Simulation summary

1. Hf2NiGe2PS(001) (P4/nmm, No. 129): the study of adsorption in HSE06+D4 (starting from r2SCAN's structures) H adsorption energy (HSE06+D4) 0.85 eV, CO adsorption energy (HSE06+D4) -0.64 eV, difference in adsorption energies (H minus CO) at the HSE06-D4 level 1.49 eV